Tl4SnS3 (thallium tin sulfide) (space group P4/ncc) was studied in r2SCAN+rVV10, where its electron effective mass equals 0.22 mₑ.
C7H5BrO2 (space group C2/c) was studied in r2SCAN+rVV10, where its electron effective mass equals 14.00 mₑ.